{"compound": "Ba2AlS4", "space_group": "P-1", "system": "(100) slab, top layer S, then AlS, from the bulk band edges", "method": "HSE06 hybrid DFT", "ionization potential [eV]": 5.25}
{"compound": "CuMg2V2O8", "space_group": "P21/c", "system": "(101) slab, top layer O (out of CuO2), then MgO, half a plane of O, V, O, CuO (out of CuO2), O, V, MgO and 2 O, from the bulk band edges", "method": "HSE06 hybrid DFT", "ionization potential [eV]": 9.04}